Calculations on a K_i center in orthorhombic Mg2GeSiN4 in Pmn21 with r2SCAN, against HSE06's band edges yield a position of the defect's donor level below E_CBM of 0.66 eV and an ionisation energy of the defect's deepest level with respect to the closer band edge of 0.66 eV. Calculations on cubic Ca12Be17O29 in F-43m with r2SCAN meta-GGA yield a magnetic moment of 0.00 μB/atom. With r2SCAN meta-GGA, we obtain for a (121) slab of orthorhombic DyRhO3 a surface energy σ of 1.83 J/m². With r2SCAN+U, we obtain for triclinic Fe7Sc(PO4)8 in P1 an incompressibility of 6 GPa.